Simulation summary

Compound, Symmetry, Case, Method, Surface energy per unit area [J m-2]
BiSbBr4Cl2, C2, (111) surface, optB86b-vdW, 0.2
Au3P2(11-20) surface, R-3m, -, DFT (r2SCAN), 0.9